Calculated properties

DFT-r2SCAN run on α-rubidium telluride, (010) surface, d_slab = 5.5 Å finished: E_surf = 0.18 J/m^2
rev-vdW-DF2 run on monoclinic MoW8Nb2 (C2/m), (001) surface, d_slab = 13.7 Å finished: density of states within about 0.2 eV of the Fermi energy = 0.748 states/eV per atom
DFT-PBEsol run on tetragonal Nb4Ba3KO12 (P4/mmm), neutral vacancy on the niobium sublattice (V_Nb), 40-atom supercell, elemental reference states (remark: doubtful) finished: ΔE_f = 4.11 eV
DSH run on orthorhombic perovskite strontium stannate (Pnma) finished: theoretical widest band gap in the vicinity of the Fermi level = 4.873 eV, theoretical electronic gap between occupied and empty levels = 4.873 eV [measured: optical gap = 4.06 eV (perovskite)]
DFT-r2SCAN run on rhombohedral GaHf2N (R3m), (11-20) surface, d_slab = 7.9 Å finished: E_surf = 2.04 J/m^2
optPBE-vdW run on monoclinic AlMnAg2S4 (C2) finished: magnetic moment = 0.50 μ_B/atom
HSEsol run on monoclinic Al8Cu2Co (C2/m), (001) surface, d_slab = 9.9 Å (remark: doubtful: it includes the strain energy of another functional's geometry) finished: E_surf = 1.16 J/m^2
DFT-PBEsol run on monoclinic Y8C4Bi (C2/m), (110) surface, d_slab = 6.9 Å finished: electron work function = 2.91 eV
DFT-HSE06 run on orthorhombic RhMg2Ca (Pnma), (010) surface, d_slab = 11.7 Å finished: theoretical energy band gap = 0.00 eV
MACE-MPA-0 (machine-learned potential) run on tetragonal Al5Cu4Rh (P4/m) finished: volume = 13.2 Å³/atom
optB86b-vdW run on tetragonal SnCuPd (I4/mmm), (001) surface, d_slab = 6.8 Å finished: electron work function = 4.69 eV
DFT-HSE06 run on monoclinic RhInNa2Se4 (P2/m) (remark: doubtful) finished: hole effective mass (harmonic mean over directions) = 0.662 mₑ